Computed values

PBEsol run on Nb₂Pb (I4/mmm) finished: lowest optical-branch frequency at the BZ center (negative for an imaginary mode) = 136.9 1/cm
r2SCAN run on AgTl2TaO4 (Cm), on the lattice of KTl2TaO4 finished: lowest optical-branch frequency at the BZ center (negative for an imaginary mode) = 12.40 1/cm
MACE-MPA-0 (machine-learned potential) run on Ta₂V₃CN₄ (P3m1) finished: lowest optical-branch frequency at the BZ center (negative for an imaginary mode) = 67.51 1/cm
r²SCAN+D3(BJ) run on NbSnS₂Se₂ (P6̄m2), pressurized to 1 GPa finished: lowest optical-branch frequency at the BZ center (negative for an imaginary mode) = 16.27 1/cm
SevenNet-l3i5+D3(BJ) (machine-learned potential) run on BaSrCa2Ge2 (Pmn21) finished: lowest optical-branch frequency at the BZ center (negative for an imaginary mode) = 50.69 1/cm
MACE-MPA-0 (machine-learned potential) run on ZnZr₃N (Pmmm) finished: lowest optical-branch frequency at the BZ center (negative for an imaginary mode) = 92.93 1/cm
HISS run on CaIrRuGe₂ (I4̄m2), lattice fixed to that of CaCoRuGe₂ finished: lowest optical-branch frequency at the BZ center (negative for an imaginary mode) = 145.9 1/cm
r2SCAN run on MgSnPAs (I2₁2₁2₁) finished: lowest optical-branch frequency at the BZ center (negative for an imaginary mode) = 79.15 1/cm, average lattice thermal conductivity at 300 K = 13.28 W/m-K, mean phonon thermal conductivity κph at 300 K, excluding phonon-isotope scattering = 13.70 W/m-K